Calculated properties

crystal; symmetry; functional; electrons per atom (filled shells, In 5s); band centre from the Fermi level (filled shells, In 5s) [eV]; electrons per atom (filled shells, In 5p); band centre from the Fermi level (filled shells, In 5p) [eV]; electrons per atom (filled shells, Sn 5s); band centre from the Fermi level (filled shells, Sn 5s) [eV]
SnIn2Ca3; Cmmm, No. 65; r2SCAN meta-GGA; 1.6; -5.38; 2.7; -1.78; 1.7; -7.19